According to r²SCAN+rVV10, MgTe(101̄0) (P6₃mc)/WSe₂(0001) (P6₃/mmc) has a work of separation of 0.202 J/m², a shortest film–substrate distance of 3.54 Å and a potential step due to the interface dipole of 0.328 eV.
According to r²SCAN+rVV10, Ta₃S₂(010) (Aem2)/WC(101̄1) (P6̄m2) has a work of separation of 1.64 J/m², a shortest film–substrate distance of 2.41 Å and a Φ(film) − Φ(substrate) of 0.708 eV.
According to r²SCAN+rVV10, Li(111) (Im3̄m)/Tc(0001) (P6₃/mmc) has a work of separation of 2.06 J/m², a shortest film–substrate distance of 2.59 Å and a Φ(film) − Φ(substrate) of -1.85 eV.
According to r²SCAN+rVV10, Pt(100) (Fm3̄m)/CsPbCl₃(100) (Pm3̄m) (remark: this method failed a lab check: work of separation) has a work of separation of 0.889 J/m².
According to r²SCAN+rVV10, Cmcm BaPdS2(110) on P42/nmc ZrO2(101) has a work of separation of 0.649 J/m², a shortest film–substrate distance of 2.63 Å and a potential step due to the interface dipole of -1.21 eV.
At the r²SCAN+rVV10 level, Ti₂C(100) (Fd3̄m)/LuS(100) (Fm3̄m) shows a work of separation of 1.72 J/m², a shortest film–substrate distance of 2.36 Å and a Φ(film) − Φ(substrate) of 1.57 eV.
At the r²SCAN+rVV10 level, SrTiO₃(100) (Pm3̄m)/LaCuOS(102) (P4/nmm) shows a work of separation of 1.49 J/m², a shortest film–substrate distance of 1.94 Å and a potential step due to the interface dipole of 0.623 eV.
According to r²SCAN+rVV10, Ca₄As₂O(001) (I4/mmm)/Ca₂AsI(0001) (R3̄m), coincidence cell 2 has a work of separation of 0.227 J/m², a shortest film–substrate distance of 3.20 Å and a potential step due to the interface dipole of 0.103 eV.
According to r²SCAN+rVV10, P-6m2 WN(10-10) on I-4 InPS4(100) (remark: this method failed a lab check: work of separation) has a work of separation of 0.230 J/m².
At the r²SCAN+rVV10 level, HfO₂(001) (P4₂/nmc)/BaO(100) (Fm3̄m) shows a work of separation of 0.377 J/m², a shortest film–substrate distance of 2.89 Å and a potential step due to the interface dipole of 0.553 eV.
According to r²SCAN+rVV10, CuGaTe₂(110) (I4̄2d)/BaSnO₃(110) (Pm3̄m) has a work of separation of 1.16 J/m², a shortest film–substrate distance of 1.88 Å and a potential step due to the interface dipole of 0.299 eV.
According to r²SCAN+rVV10, RhSi(111) (P2₁3)/MoS₂(0001) (R3m) (remark: this method failed a lab check: work of separation) has a work of separation of 1.36 J/m².
At the r²SCAN+rVV10 level, TiAl₃(112) (I4/mmm)/Na(110) (Im3̄m) shows a work of separation of 1.02 J/m², a shortest film–substrate distance of 2.94 Å and a Φ(film) − Φ(substrate) of 1.27 eV.
According to r²SCAN+rVV10, bilayer GeS has a work of separation of 0.454 J/m², an in-plane interlayer spring constant per unit area (k∥) of 42.4 GPa/nm and a spacing between the closest atomic planes of the two layers of 2.64 Å.
At the r²SCAN+rVV10 level, Nd(0001) (P6₃/mmc)/HfMo₂(111) (Fd3̄m) shows a work of separation of 3.53 J/m², a shortest film–substrate distance of 2.90 Å and a Φ(film) − Φ(substrate) of -1.33 eV.
According to r²SCAN+rVV10, ScPt₃(110) (Pm3̄m)/CaCrO₄(101) (I4₁/amd) (remark: this method failed a lab check: work of separation) has a work of separation of 1.56 J/m².